crystal	space group	case	theory	remark	result
2H-MoS2	P63/mmc	F on S's site next to Ta on Mo's site, 2H polytype, at the measured lattice, charge 0, atom: S with 2 Mo at 2.41 to 2.42 Å and 1 Ta at 2.43 Å, 2.4 Å from the defect	HSE06 ΔSCF on r2SCAN geometries	such values missed their lab check, which had only other elements	ΔEB(S 2p) relative to the perfect crystal -0.20 eV
zincblende ZnS	-	H interstitial next to a S-site vacancy, charge +1, atom: S with 4 Zn at 2.25 to 2.37 Å, 3.8 Å from the defect	PBEsol ΔSCF on r2SCAN geometries	such values missed their lab check, which had only other elements	ΔEB(S 2p) relative to the perfect crystal 0.53 eV
amorphous Al2O3 on single-layer MoS2	-	S atom (bonded to 1 S at 2.02 Å and 3 Mo at 2.39 to 2.40 Å; bonded to the added S; 1.4 Å into the monolayer MoS2 from the interface) at S on O's site (charge +2; 0.6 Å into the amorphous Al2O3 from the interface) in a stack	HSE06 ΔSCF on HSE06+D3(BJ) geometries	atoms' shifts narrowly missed their lab check; one small model of the interface; includes a wider rearrangement of the stack; atoms move off their sites	S 2p BE shift with respect to the mean line of pristine 1L MoS2 2.44 eV
monoclinic HfO2	P2_1/c	S on the O site next to S on the O site, charge +2, on the O site with 3 Hf at 2.04 to 2.14 Å, atom: S with 1 S at 2.07 Å, 4 Hf at 2.42 to 3.21 Å and 2 O at 2.63 to 2.67 Å, part of the defect	HSE06 ΔSCF on r2SCAN geometries	such values missed their lab check, which had only other elements	ΔEB(S 2p) relative to S_O (q = 0) 2.76 eV
ZB GaAs	-	Si on the As site next to S on the As site, charge 0, atom: S with 4 Ga at 2.46 to 2.54 Å, part of the defect	HSE06 ΔSCF on r2SCAN geometries	such values missed their lab check, which had only other elements; one k-point can split like atoms by about 0.3 eV	ΔEB(S 2p) relative to S_As (q = +1) -0.28 eV